{"compound": "bare Si(100), with buckled dimers (p(2×2))", "system": "band of the N-C stretch of CH3 bonded to N (mixed with the rock of CH3 bonded to N; N-C stretch of CH2 bonded to C and N; the higher in wavenumber of 2 such; one mode per cell) at the reacting site after the step Hf(NEtMe)4 → Hf(NEtMe)3* + NEtMe*, 1.2 nm² cell", "method": "DFT-PBEsol", "remark": "the product may have lower forms", "avg. bond length (stretching bonds) [Å]": 1.439}
{"compound": "amorphous SiO2 surface model (OH coverage = 4.1 nm⁻²)", "system": "band of the symmetric Si-C stretch of CH3 bonded to Si (mixed with the motion of the slab's own bonds; one mode per cell) at the reacting site after the step O-H* + SiMe3(OEt) → O-SiMe3* + EtOH, 1.5 nm² cell", "method": "DFT-PBEsol", "remark": "one small patch, and a learned potential made the glass; the product may have lower forms", "avg. bond length (stretching bonds) [Å]": 1.861}
{"compound": "hydroxylated monoclinic HfO2(-111), with 2.3 terminal OH and 2.3 bridging OH per nm²", "system": "band of the antisymmetric C-H stretch of CH3 bonded to N (the higher in wavenumber of 2 such; 2 modes per cell) at the reacting site after the step O-H* + SiMe2(NMe2)2 → O-SiMe2(NMe2)* + HNMe2, 1.3 nm² cell", "method": "rev-vdW-DF2", "remark": "the product may have lower forms", "avg. bond length (stretching bonds) [Å]": 1.098}
{"compound": "clean Ru(0001)", "system": "band of the antisymmetric Ru-N stretch of NH2 bonded to two Ru (one mode per cell) at the reacting site after the step NH3 → NH2* + H* (NH3 dissociates at a bond to H), 1.0 nm² cell", "method": "DFT-PBEsol", "remark": "the product may have lower forms", "avg. bond length (stretching bonds) [Å]": 2.089}
{"compound": "(0001) face of beta-Si3N4 carrying 6.0 NH2 sites and 6.0 NH sites per nm²", "system": "band of the N-C stretch of CH3 bonded to N (mixed with the skeletal bend at N bonded to two C and Hf; the highest in wavenumber of 3 such; one mode per cell) at the reacting site after the step N-H* + Hf(NEtMe)4 → N-Hf(NEtMe)3* + HNEtMe, 1.5 nm² cell", "method": "r2SCAN+rVV10", "remark": "the product may have lower forms", "avg. bond length (stretching bonds) [Å]": 1.451, "Cartesian harmonic force constant k coupling the two atoms along their bond [eV/Å²]": 19.5, "contribution of the assigned motion to the band [%]": 21}
{"compound": "hydroxyl-terminated α-Al2O3(0001) (15.3 μ-OH/nm²)", "system": "band of the O-H stretch of OH bonded to two Al (mixed with the O-H stretch of weakly hydrogen-bonded OH bonded to two Al; one mode per cell) at the reacting site after the step O-H* + SiH2Cl2 → O-SiH2Cl* + HCl, 1.4 nm² cell", "method": "rev-vdW-DF2", "remark": "the product may have lower forms", "avg. bond length (stretching bonds) [Å]": 0.970}
{"compound": "Ge(100)-(2×1), with one H on each dimer atom", "system": "band of the Hf-N stretch of N bonded to two C and Hf (mixed with the rock of CH3 bonded to C; the higher in wavenumber of 2 such; one mode per cell) at the reacting site after the step Ge-H* + Hf(NEtMe)4 → Ge-Hf(NEtMe)3* + HNEtMe, 1.3 nm² cell", "method": "DFT-PBEsol", "remark": "the product may have lower forms", "avg. bond length (stretching bonds) [Å]": 2.009}